First-principles data

the reaction CH2N* → CH2* + N* on W(110) was studied in r²SCAN+rVV10//rev-vdW-DF2 (remark: not checked against measurements), where its reaction energy (each species adsorbed separately) equals -0.96 eV.
Within PBE0-D3(BJ)//ωB97X-D3(BJ), the gas-phase addition WOF4 + NH3 → W(NH2)(OH)F4 (remark: not checked against measurements) is found to have a reaction enthalpy at 298 K of 2.8 kJ/mol.
Within detailed balance with unit sticking on optB88-vdW//rev-vdW-DF2, AlClF$_{2}$* on Al-terminated Al$_{3}$Ta(110) (remark: the same calculation in rev-vdW-DF2 missed its lab check on binding energies) is found to have a log10 of the desorption rate constant in s⁻¹ (200 °C) of -8.2, a log10 of the desorption rate constant in s⁻¹ (300 °C) of -3.8 and a log10 of the desorption rate constant in s⁻¹ (400 °C) of -0.7.
the HI dissociation step (HI* → H* + I*) on PtSi(011) with Si termination in the b < a < c setting was studied in r²SCAN+rVV10//rev-vdW-DF2 (remark: the same calculation in rev-vdW-DF2 missed its lab check; the saddle is mainly another motion than the bond's breaking), where its activation barrier from the adsorbed reactant equals 0.00 eV and its energy of the transition state relative to the gas-phase reactant equals -0.31 eV.